{"compound": "non-crystalline InGaZnO4 carrying 6.9 OH per nm² of surface", "system": "Zr atom (in C8H25N4Zr; bonded to 4 N, and to 2 O of the surface) of reacted Zr(NMe2)4 (turned into C8H25N4Zr (with H from the slab, on Ga and O)), coverage 0.86 per nm²", "method": "r2SCAN ΔSCF on r2SCAN+rVV10 geometries", "remark": "its lab check passed, but had no case like this; one small patch, and a learned potential made the glass; the surface is metastable, as it has a lower form; its calibration, in a metal, may not carry over; other products may be lower; less sure for a transition metal in a compound", "Zr 3d5/2 core-electron binding energy (CEBE) from the adsorbate-free substrate's vacuum level on a scale anchored to one measured line [eV]": 185.57}
{"compound": "bare m-ZrO2(-111) surface", "system": "surface Zr atom (bonded to 6 O, and to O of the adsorbate; 1.3 Å below the adsorbate-free surface's top heavy atom; one of 2 alike) beside reacted acetylacetone (enol) (split into C5H7O2 (on Zr) and H (on O)), coverage 0.75 per nm²", "method": "PBEsol ΔSCF on r2SCAN+rVV10 geometries", "remark": "its lab check passed, but had no case like this; its calibration, in a metal, may not carry over; other products may be lower; less sure for a transition metal in a compound", "Zr 3d5/2 core-electron binding energy (CEBE) from the adsorbate-free substrate's vacuum level on a scale anchored to one measured line [eV]": 186.49}